KScO2 (P63/mmc), (11-20) surface, 4.8 Å film by HSE12 -> valence band maximum below the vacuum level 4.4 eV
MgYCu (P-62m, no. 189) by HSE06 -> density of states within about 0.4 eV of the Fermi energy 0.697 states/eV per atom